compound & symmetry & case & theory & formation energy [eV per atom] & experiment \\
\hline
ScFe2Si2 & Pbcm & - & DFT (r2SCAN) & -0.57 & - \\
thulium silver sulfide (TmAgS$_{2}$) & No. 109 & - & hybrid DFT (HSE06) & -1.50 & - \\
orthorhombic CaHfO3 & Pnma & no spin & DFT (r2SCAN) & -3.65 & CaHfO3 (Pnma): formation enthalpy = -433 kcal/mol (298 K) \\
Ag3SbS4 & I-42m & - & DFT (r2SCAN) & -0.18 & - \\
SrFeIrO6 & P312 & - & DFT (r2SCAN) & -1.58 & - \\
Zr$_{8}$C$_{3}$N$_{4}$ & No. 12 & - & DFT (r2SCAN) & -1.49 & - \\
Sr3Cu2In3 & C2/m & - & DFT (r2SCAN) & -0.38 & - \\
rubidium tetrafluorobromate & No. 140 & - & r²SCAN+U & -1.75 & - \\
Cu5Al & C2/m & - & DFT (r2SCAN) & -0.13 & - \\
titanium antimonide (Ti$_{5}$Sb$_{3}$) & No. 193 & - & DFT (r2SCAN) & -0.54 & - \\
ZnAsS$_{3}$ & No. 12 & - & r²SCAN+rVV10 & -0.32 & - \\
VCrCo6 & P-6m2 & - & DFT (r2SCAN) & 0.06 & - \\
strontium ruthenium boride (SrRuB) & No. 129 & - & DFT (r2SCAN) & -0.34 & - \\
double perovskite NaBa$_{2}$IO$_{6}$ & - & - & DFT (r2SCAN) & -2.04 & - \\
lanthanum scandium tungsten nitride (LaSc$_{15}$W$_{16}$N$_{48}$) & No. 146 & - & r²SCANh & -1.08 & - \\
copper indium phosphide (Cu$_{7}$InP$_{16}$) & No. 1 & - & DFT (r2SCAN) & -0.09 & - \\
La$_{2}$Ga$_{3}$Sn$_{3}$ intermetallic & No. 47 & - & DFT (r2SCAN) & -0.54 & - \\
lanthanum cobalt germanide (La$_{3}$CoGe$_{3}$) & No. 44 & - & DFT (r2SCAN) & -0.75 & - \\
CoPd3 & Pm-3m & - & DFT (r2SCAN) & 0.01 & - \\
V5Mo4Al & P4/mmm & - & DFT (r2SCAN) & -0.16 & - \\
cesium pentatitanate & No. 12 & - & DFT (r2SCAN) & -3.13 & - \\
Al$_{2}$SeO$_{6}$ & No. 136 & - & HSEsol & -2.08 & - \\
KV$_{3}$Si$_{2}$O$_{9}$ & No. 194 & - & r²SCAN+U & -2.75 & - \\
zinc chromium tungsten nitride (Zn$_{17}$CrW$_{18}$N$_{36}$) & No. 12 & - & DFT (r2SCAN) & -0.42 & - \\
Ti2TaC2 & C2/c & - & DFT (LDA) & -0.78 & - \\
scandium gold sulfide (Sc$_{4}$AuS$_{2}$) & No. 63 & - & DFT (r2SCAN) & -1.51 & - \\
Ga$_{8}$Zr$_{32}$BN$_{24}$ & No. 187 & without spin polarization & DFT (r2SCAN) & -1.56 & - \\
barium beryllium nitride (Ba$_{2}$BeN$_{2}$) & No. 139 & - & DFT (r2SCAN) & -0.86 & - \\
PrSc24In7S48 & R3 & - & r²SCANh & -1.89 & - \\
barium yttrium fluoride (Ba$_{3}$Y$_{2}$F$_{12}$) & No. 127 & - & DFT (r2SCAN) & -4.33 & - \\
nickel gold antimonide (NiAuSb$_{2}$) & No. 164 & - & DFT (r2SCAN) & -0.14 & - \\
NbMoSe4 & P-6m2 & - & r²SCAN+rVV10 & -0.86 & - \\